First-principles data

[harmonic transition-state theory on rev-vdW-DF2] HCl* + O* → OH* + Cl* on Mo(321) (remark: this method missed its lab check on barriers; no saddle was found on the path): log₁₀(k_−1/s⁻¹), reverse step, per site with θ = 1 for each reacting adsorbate, T = 300 °C = -3.0